AlN (0001) face with adsorbed fluorine (F/top-layer Al atomic ratio = 0.75), surface Al atom (bonded to 3 N, and to Cl of the adsorbate; 1.7 Å below the adsorbate-free surface's top heavy atom) beside reacted SiMe3Cl (split into C3H9Si (on F) and Cl (on Al)), coverage 1.00 per nm²
functional: PBEsol ΔSCF on r²SCAN+rVV10 geometries
remark: its lab check passed, but had no case like this; the slab has an unscreened polarization field; the slab's own field lowers the top's lines by roughly 0.55 eV against the substrate's; other products may be lower
Al 2p3/2 binding energy shift relative to the substrate peak: -0.11 eV